First-principles data

r2SCAN+rVV10 gives a surface Ir atom (bonded to 9 Ir, and to W of the adsorbate; level with the adsorbate-free surface's top heavy atom) beside intact adsorbed WCl5 on adsorbate-free Ir (111) facet (surface concentration Γ = 0.98 nm⁻²) a length of the shortest iridium–iridium bond of 2.68 angstrom, a longest Ir–Ir bond length of 2.81 angstrom and an Ir–W bond length to the adsorbate of 2.48 angstrom.